Calculated properties

We ran DFT (PBEsol) on Fr6Se2IBr (space group P-6m2) (-2% biaxial strain in the (0001) plane) and found that its frequency of the lowest Γ-point optical mode (negative values denote imaginary frequencies) is -27.88 cm^-1, its average ε_∞ is 3.618 and its direction-averaged n(0) is 1.902. When BaCa2OP2Sr (space group I4mm, #107) is calculated with DFT (PBEsol), the average electron effective mass is 0.21 m₀.